Simulation summary

Formula & Space group & Case & Functional & Average DOS within approximately ±0.2 eV of the Fermi level [states/eV per atom] \\
\hline
ordered ZrSiTe₀.₅Se₀.₅ & P4mm, no. 99 & (110) plane strained biaxially by -2% & DFT-LDA & 0.136 \\